Simulation summary

NH₂/NH-terminated β-Si₃N₄(0001) (6.0 NH₂/nm², 6.0 NH/nm²), etch step (*N)2TiF2 + H2O(g) → (*N)TiF2(OH) + *NH (H2O breaking the Ti-N back bond; once the site has reacted with 1 HF; Ti in place of the reacting Si atom; the site also has a dative bond to *NH2), in-plane cell area of 1.50 nm² by r²SCAN+rVV10 => Ti-O distance at the transition state (a bond that the reaction forms) 2.21 Å, N-H distance at the transition state (a bond that the reaction forms) 1.29 Å, oxygen–hydrogen separation in the transition state for the bond that breaks 1.22 Å, titanium–nitrogen separation in the transition state for the bond that breaks 2.26 Å, lower limit of the transition-state imaginary vibrational frequency 863 cm^-1
bare TiO₂ anatase (101), etch step (*Cl)2(*O)(*OH)TiCl2 → the surface without it + TiCl4(g) (TiCl4 leaving; once the site has reacted with 4 HCl), cell area 1.16 nm² by r²SCAN+rVV10 (remark: the saddle covers only part of the step; the saddle may be that of another motion) => Ti–O distance at the saddle point, shorter of two bonds broken by the reaction 3.74 Å, Ti-O distance at the transition state, a bond that the reaction breaks, longer of two 5.26 Å, Cl–Ti distance at the saddle point, shorter of two bonds broken by the reaction 3.06 Å, Cl-Ti distance at the transition state, a bond that the reaction breaks, longer of two 5.69 Å, lower limit of the imaginary vibrational frequency at the transition state 17 cm^-1